Simulation summary

initially clean RuAl(110) after adsorption of 16.0 H atoms per nm² (surface unit cell of 1.00 nm²) was studied in rev-vdW-DF2//r2SCAN+rVV10 (remark: r2SCAN+rVV10 missed its lab check on level shifts; r2SCAN+rVV10's magnetism here may be an artefact), where its work function equals 5.12 eV and its ΔΦ relative to the unmodified surface equals 0.19 eV. Within transition-state theory on optB88-vdW//r2SCAN+rVV10, the reaction O-[C3H9Si]* + Hf(NMe2)4 → O-Hf(NMe2)3* + [C3H9Si]NMe2 (Hf(NMe2)4 = tetrakis(dimethylamido)hafnium) at a full inhibitor layer of (dimethylamino)trimethylsilane (bound by SiMe3(NMe2) + H* → SiC3H9* + C2H7N; 3.4 per nm²) on OH-terminated amorphous InGaZnO4 (6.9 OH nm⁻²) (at a gas pressure of 10 Pa, in a 1.16 nm² simulation cell) (remark: not checked against measurements; from a constrained structure, not a true saddle; one patch of a glass that a learned potential made; the slab has a lower form; with estimated vibrations) is found to have a log10 of the net rate per site in s⁻¹ at 150 °C, for this reaction in the absence of competing ones of -28.9, a log10 of the net rate per site in s⁻¹ at 250 °C, for this reaction in the absence of competing ones of -24.5 and a log10 of the net rate per site in s⁻¹ at 350 °C, for this reaction in the absence of competing ones of -21.5. Within HSE06//r2SCAN+rVV10, the reaction N(surface) + 3/2 Br2(g) → 3 Br(surface) + 1/2 N2(g) on initially clean (10-10) surface of AlN after 1.1 N per nm² have each been replaced by 3 Br (surface unit cell of 0.93 nm²) (remark: not checked against measurements) is found to have a mean energy change of the reaction on going from zero to this coverage of -5.21 eV. The reaction O-H* + Ru(dmpd)2 → O-Ru(dmpd)* + Hdmpd (Ru(dmpd)2 = bis(2,4-dimethylpentadienyl)ruthenium) on hydroxylated monoclinic ZrO2(-111), with 4.5 bridging OH per nm² (1.33 nm² cell) was studied in HSE06-D3(BJ)//r2SCAN+rVV10 (remark: r2SCAN+rVV10 missed its lab check on barriers), where its reaction barrier from the adsorbed state equals 1.53 eV and its apparent activation energy relative to the separated reactants equals 0.22 eV. Within r2SCAN+rVV10, tricarbonyl(trimethylenemethane)ruthenium adsorbed on a full inhibitor layer of dichlorodimethylsilane (bound by SiMe2Cl2 + H* → SiC2H6Cl* + HCl; 2.6 per nm²), less one molecule per cell, on NH2/NH-terminated amorphous Si3N4 (4.3 NH2/nm², 4.3 NH/nm²) (1.16 nm² surface unit cell) (remark: one patch of a glass that a learned potential made; the slab has a lower form) is found to have a nearest-neighbor distance from the molecule's H to inhibitor Cl of 2.69 angstrom, an elevation of the precursor's Ru above the highest non-hydrogen atom of the undisturbed layer of 1.3 angstrom and a Bader net charge of the adsorbate of -0.03 e. Within r²SCAN, a Zn atom (bonded to 5 O at 1.92 to 2.38 Å) in amorphous GaZnO_x (Ga/Zn = 1/1) (quenched, defect-free, sample ID 2) (remark: such values missed their lab check; a learned potential made the glass) is found to have a ⁶⁷Zn quadrupolar coupling constant C_Q of -25.1 MHz and an electric field gradient asymmetry parameter of 0.85. the gas-phase oxidative addition MoCp2 + NH3 → MoH(NH2)Cp2 was studied in ωB97X-D3(BJ), where its Hirshfeld charge of the molybdenum atom in the product equals 0.47 e. Within rev-vdW-DF2//r2SCAN+rVV10, the reaction GeH4 → GeH3* + H* (with the H going to the surface's O) on OH-terminated amorphous Al2O3 (7.2 OH nm⁻²) (1.11 nm² surface unit cell) (remark: not checked against measurements; one patch of a glass that a learned potential made; the slab has a lower form) is found to have an energy of the adsorbed products relative to the separated reactants, with surface annealing of 0.17 eV. the gas-phase reaction Ir(MeCp)(chd) + H2O → Ir(OH)(chd) + MeCpH (chd: 1,3-cyclohexadiene) was studied in ωB97M-V//PBE0-D3(BJ) (remark: not checked against measurements), where its 298 K reaction enthalpy equals 195.0 kJ mol⁻¹, its reaction Gibbs energy, Δ_rG, at T = 298 K and p = 1 bar equals 182 kJ mol⁻¹, its reaction Gibbs energy, Δ_rG, at T = 500 K and p = 1 bar equals 172 kJ mol⁻¹ and its reaction Gibbs energy, Δ_rG, at T = 700 K and p = 1 bar equals 163 kJ mol⁻¹. Within GGA-PBEsol, the Si adatom on the FeB-type TiSi(101) surface with mixed Si/Ti termination (unreconstructed, termination with the lowest surface energy) (remark: not checked against measurements) is found to have a ΔE_f^eff vs. stoichiometric bulk at 300 °C of 0.28 eV. Within r2SCAN-D4//ωB97X-D3(BJ), the gas-phase dissociative ionization e⁻ + Ir(cod) → Ir⁺ + cod + 2 e⁻ (cod: 1,5-cyclooctadiene) (remark: not checked against measurements; includes a large, rough spin-orbit shift; a ground state's spin is unsure) is found to have a thermochemical onset at 0 K of 12.39 eV. AlHF2_ads → AlF2_ads + H_ads on aluminum-terminated Al3Ta(110) was studied in RPBE//rev-vdW-DF2 (remark: this method puts whole depositions too far uphill), where its energy change of the surface reaction, each species adsorbed on its own equals 0.65 eV. an O vacancy near the interface of amorphous HfO2 on amorphous Al2O3 (1.9 Å into the amorphous Al2O3 from interface 2, at a site bonded to 3 Al + 1 Hf, Fermi level at the VBM of amorphous HfO2, against O2 molecules) was studied in HSE (remark: one site in one model; not checked against measurements), where its formation energy for a defect charge of 0 equals 6.10 eV. Within HSE06 + transition-state theory with r2SCAN prefactors, an O vacancy holding two H in amorphous In-Ga-Zn oxide (In:Ga:Zn = 5:1:6) (mean over sites) (remark: a learned potential made the glass; not checked against measurements) is found to have a log10 of the hop rate (s⁻¹) for the lowest-barrier H jump between metal atoms, charge state 0, 100 °C of 3.7, a log10 of the hop rate (s⁻¹) for the lowest-barrier H jump between metal atoms, charge state 0, 250 °C of 6.3 and a log10 of the hop rate (s⁻¹) for the lowest-barrier H jump between metal atoms, charge state 0, 400 °C of 7.8. Al(CH3)Cl2_ads → Al(CH3)Cl_ads + Cl_ads on aluminum-terminated Al3Ti(110) was studied in r2SCAN+rVV10//rev-vdW-DF2 (remark: the same calculation in rev-vdW-DF2 missed its lab check), where its activation energy (E_a) relative to the adsorbed reactant state equals 0.26 eV and its transition-state energy referenced to the vapor-phase reactant equals -1.62 eV. the third intermediate in the aqueous cleavage of the Si-O bond of Si(OH)3-OSi(OH)3 (a cluster model of SiO2) by HF with H3O⁺ (3 further explicit waters, etchant at 1 mol/L, its parts already together, associative path; at this point: adduct) was studied in ωB97M-V/SMD//B3LYP-D4, where its Wiberg bond index of the Si–O bond to the leaving group equals 0.31, its IAO charge on the central Si atom equals 1.95 e, its IAO charge on the leaving O equals -0.85 e and its WBI(Si–F, new bond) equals 0.55.